{"formula": "MgAg3Ga3", "sg": "R-3", "case": "neutral Ag-on-Mg antisite, 28-atom cell, from the pure elements", "xc": "BEEF-vdW", "remark": "doubtful: it includes the strain energy of another functional's geometry", "formation enthalpy [eV]": 0.47}
{"formula": "Nb6CN2(10-10) surface", "sg": "P-31m", "case": "18.4 Å thick", "xc": "vdW-DF3-opt2", "remark": "doubtful: it includes the strain energy of another functional's geometry", "surface energy [J/m²]": 2.98}
{"formula": "CdZnSeTe", "sg": "Cc", "case": "Hg substituting for Zn, 1 in 8", "xc": "rev-vdW-DF2", "calculated largest energy gap near the Fermi level [eV]": 0.504, "calculated energy gap between occupied and unoccupied states [eV]": 0.504}
{"formula": "MnIr3", "sg": "Pm-3m", "xc": "HSE06 hybrid DFT", "magnetization M [μB per atom]": 0.72}
{"formula": "Hg3Zn3S4Se2", "sg": "Pmm2", "case": "antimony-for-sulfur substitution (site 1 of 4), on 1 of 8 sublattice sites", "xc": "r2SCAN meta-GGA", "remark": "doubtful: the moment doesn't fit the electron count, so bands are partly filled on this k-mesh", "calculated largest energy gap near the Fermi level [eV]": 0.237, "calculated energy gap between occupied and unoccupied states [eV]": 0.000}
{"formula": "Mn2Hf3S8", "sg": "C2/m", "xc": "GAM", "magnetization M [μB per atom]": 0.77}
{"formula": "CsSr2BiO5", "sg": "Immm", "xc": "DFT (PBEsol)", "mean atomic volume [Å³/atom]": 17.5}
{"formula": "ordered Hf0.75Zr0.25C", "sg": "Pm-3m", "xc": "LAK", "remark": "doubtful: the k-mesh, or the interpolation on it, may be too coarse", "N(E) within ~0.4 eV of E_F [states/eV per atom]": 0.096}
{"formula": "Sr3ZnIn(001) surface", "sg": "Cmcm", "case": "8.5 Å thick", "xc": "r2SCAN+D3(BJ)-ATM+SOC", "remark": "doubtful: it includes the strain energy of another functional's geometry", "surface energy [J/m²]": 0.61}
{"formula": "Sr2Au3Zn4Sn", "sg": "P-4m2", "xc": "r2SCAN meta-GGA", "N(E) within ~0.4 eV of E_F [states/eV per atom]": 0.409}
{"formula": "Nb2Pd", "sg": "Fmmm", "xc": "mBEEF", "N(E) within ~0.2 eV of E_F [states/eV per atom]": 0.697, "average band velocity magnitude at E_F [10⁵ m/s]": 5.216}
{"formula": "BiSbTe2Se", "case": "neutral antisite selenium on the tellurium sublattice (site 1 of 4) in a sheet, calculated in a cell of 20 atoms", "xc": "DFT (PBEsol)", "calculated largest energy gap near the Fermi level [eV]": 0.686, "calculated energy gap between occupied and unoccupied states [eV]": 0.686}
{"formula": "Ti2AlC MAX phase", "case": "chromium-for-aluminum substitution, on 1 of 8 sublattice sites", "xc": "PET-OMat-S (machine-learned potential)", "substitutional energy [eV]": 2.02}
{"formula": "K2Pd3Se4", "sg": "Fddd", "case": "neutral potassium vacancy, 36-atom supercell, elemental reference states", "xc": "r2SCAN+D3(BJ)-ATM", "formation enthalpy [eV]": 3.02}
{"formula": "YPd4Ga8", "sg": "I4/mmm", "xc": "r2SCAN meta-GGA", "N(E) within ~0.4 eV of E_F [states/eV per atom]": 0.298}
{"formula": "Y6Rh5Pd(010) surface", "sg": "Cmmm", "case": "14.4 Å thick", "xc": "HSE06 hybrid DFT", "calculated E_g [eV]": 0.00}
{"formula": "Ag2Al", "sg": "P4/nmm", "case": "(100) surface, 8.6 Å film", "xc": "DFT (PBEsol)", "N(E) within ~0.2 eV of E_F [states/eV per atom]": 0.333}
{"formula": "LaUAs2(110) surface", "sg": "P4/mmm", "case": "5.9 Å thick", "xc": "HSE06 hybrid DFT", "N(E) within ~0.2 eV of E_F [states/eV per atom]": 0.140, "spin polarisation near the Fermi level [%]": 77.58, "maximum local spin moment [μ_B]": 2.522}
{"formula": "La2O", "sg": "P4/mmm", "case": "phosphorus-for-oxygen substitution, on 1 of 8 sublattice sites", "xc": "HSE06 hybrid DFT", "N(E) within ~0.4 eV of E_F [states/eV per atom]": 0.716}
{"formula": "γ′-TaCo3", "case": "niobium-for-cobalt substitution, on 1 of 24 sublattice sites", "xc": "MACE-MPA-0 (machine-learned potential)", "substitutional energy [eV]": 1.34}
{"formula": "Ti3Ag3S8", "sg": "R-3m", "case": "tin-for-titanium substitution, on 1 of 6 sublattice sites", "xc": "rev-vdW-DF2", "N(E) within ~0.4 eV of E_F [states/eV per atom]": 0.350}
{"formula": "ε-InSe", "sg": "P-6m2", "case": "cadmium-for-selenium substitution (site 1 of 2), on 1 of 16 sublattice sites", "xc": "MACE-MPA-0 (machine-learned potential)", "remark": "doubtful: it includes the strain energy of another functional's geometry", "substitutional energy [eV]": 2.09}
{"formula": "Ti2C", "sg": "I4_1/amd", "case": "potassium-for-titanium substitution, on 1 of 16 sublattice sites", "xc": "DFT (PBEsol)", "substitutional energy [eV]": 6.10}
{"formula": "paramontroseite VO2(100) surface", "case": "9.3 Å thick", "xc": "r2SCAN meta-GGA", "magnetization M [μB per atom]": 0.33}